{"compound": "ordered W1.5Mo1.5Ni", "space_group": "P4mm", "method": "BLYP", "density of states N(E) averaged over approximately EF ± 0.4 eV [states/eV per atom]": 0.863}